{"formula": "Ga6P5Sb", "sg": "Cm", "xc": "PBEsol", "lowest zone-center optical phonon frequency (negative if imaginary) [cm⁻¹]": 59.27}
{"formula": "Na2K3RbAs2", "sg": "P3m1", "xc": "PET-OMat-S (machine-learned potential)", "lowest zone-center optical phonon frequency (negative if imaginary) [cm⁻¹]": 47.29}